Computed values

| compound | space group | system | functional | remark | result |
|---|---|---|---|---|---|
| Ba₂In₇Ge | P4̄m2, No. 115 | (112) slab | r²SCAN | on (112), N next to Ba and In, H to Ba and Ge | E_a(NH₃* dissociation, r2SCAN) 1.59 eV; DFT-r2SCAN reaction barrier for NH₃ dissociation starting from the free molecule and clean surface 0.88 eV; transition-state energy E_TS for dissociative adsorption of NH₃ (r²SCAN) 0.878 eV |
| Sc₄HfN₅ | Immm, No. 71 | Oᵢ center | r²SCAN | - | O binding energy (one added atom) 0.05 eV; ΔV_rel(O_i) 13.4 Å^3; change in total magnetic moment of the cell on adding one O atom 0.00 Bohr magnetons |
| Os₃Ge₇ | Im3̄m, No. 229 | - | r²SCAN | - | formation enthalpy 0.01 eV per atom |
| NbSeS | P3̄m1, No. 164 | - | r2SCAN+D4 | the magnetic order is undecided | magnetization M 0.28 μ_B/atom |
| Ti₃Mn₂Rh | P4/mmm, No. 123 | (103) slab | r²SCAN | - | E_vac − E_F 4.40 eV |
| CaMn₈O₁₆ | Pc, No. 7 | - | r2SCAN+U | - | density 4.51 g/cm³; energy above the convex hull of competing phases 11 meV per atom |
| stannite-type Cu₂HgSiTe₄ | - | - | GGA-PBEsol | - | volume per atom 27.3 Å3/atom |
| NaMo₃Te₃ | P6₃/m, No. 176 | (123̄0) slab | r2SCAN+rVV10 | perhaps lowered by a distortion | surface energy σ 0.32 J/m2 |
| Zr₃NiGe₃ | C2/m, No. 12 | (001) slab | RPA, on RPBE's structures | - | RPA adsorption energy of CO -1.14 eV |
| Cs₄BaI₆ | R3̄c, No. 167 | (112̄0) slab | r2SCAN+rVV10 | - | surface energy σ 0.16 J/m2 |
| Mn₂VO₅ | Pnma, No. 62 | - | r2SCAN+U | - | max. atomic moment 4.17 Bohr magnetons; magnetization 0.47 T; ferromagnetic stabilization energy relative to the lowest competing magnetic order -6 meV per magnetic atom |
| Sr₃HgO | Pm3̄m, No. 221 | - | r2SCAN+rVV10 | - | compression modulus 43 GPa |